## Ru2PbS6 (#162)
PBEsol+DMFT results
remark: doubtful: the k-points may have missed a band edge, or a crossing of bands
calculated band gap: 0.3 eV